HISS gives ordered RbIBr$_{0.5}$Cl$_{1.5}$ (space group R3m, No. 160) (remark: doubtful: it includes the strain energy of another functional's geometry) a formation energy referenced to the R$\bar{3}$m phases of RbIBr$_{2}$ and RbICl$_{2}$ of 2.944 meV/atom. RPA@r²SCAN predicts that Rb2I2Br3Cl (space group R3m) has a formation energy referenced to the R$\bar{3}$m phases of RbIBr$_{2}$ and RbICl$_{2}$ of 2.921 meV/atom.